Simulation summary

Task: estimate the transition-state theory on rev-vdW-DF2//r²SCAN+rVV10 result for the reaction O-[C3H9Si]* + Hf(MeCp)2Me2 → O-Hf(MeCp)2Me* + [C3H9Si]Me (Hf(MeCp)2Me2 = dimethylbis(methylcyclopentadienyl)hafnium) at a full inhibitor layer of (dimethylamino)trimethylsilane (bound by SiMe3(NMe2) + H* → SiC3H9* + C2H7N; 2.8 per nm²), less one molecule per cell, on amorphous SiO₂ surface bearing 4.1 OH groups per nm² (1.45 nm² cell, gas at 10 Pa) (remark: not checked against measurements; a higher saddle may lie on the way; from a constrained structure, not a true saddle; one patch of a glass that a learned potential made; the slab has a lower form; with estimated vibrations).
Answer: log10 of the first-order rate constant for reaction of the adsorbed species, in s⁻¹, at 250 °C -21.3

Task: estimate the transition-state theory on optB88-vdW//r²SCAN+rVV10 result for the reaction [C11H19O2]* + HfCl4 → Cl* + [C11H19O2]HfCl3 at a full inhibitor layer of 2,2,6,6-tetramethyl-3,5-heptanedione (enol) (bound by Hthd + NH2* → C11H19O2* + NH3; 1.7 per nm²) on a-Si₃N₄ with 4.3 NH₂/nm² and 4.3 NH/nm² (1.16 nm² cell, gas at 10 Pa) (remark: not checked against measurements; from a constrained structure, not a true saddle; its edge-sharing tetrahedra may be unusually reactive; one patch of a glass that a learned potential made; the slab has a lower form; with estimated vibrations).
Answer: log10 of the first-order rate constant for reaction of the adsorbed species, in s⁻¹, at 250 °C -20.6